Calculated properties

Formula & Symmetry & System & Method & Remark & Result & measured \\
\hline
YSc$_2$Pd$_4$Zn & R$\bar{3}$m & Ga incorporated on the Zn sublattice, site fraction 1/4 & DFT-HSE06 & - & substitution energy -0.4 eV & - \\
SnGe11 & Cm & - & GFN1-xTB (tight binding) & - & density of states within about 0.4 eV of the Fermi level 0.071 states/eV per atom & - \\
Cu$_6$Al(11$\bar{2}$0) surface & R$\bar{3}$m & 6.5 Å slab & HISS & doubtful: it includes the strain energy of another functional's geometry & surface energy 1.3 J/m² & - \\
copper indium disulfide(11$\bar{2}$0) surface & R3m & 5.8 Å slab & N12-SX & - & electron affinity 4.1 eV & CuInS2 (chalcopyrite, I-42d): electron affinity 4.04 eV \\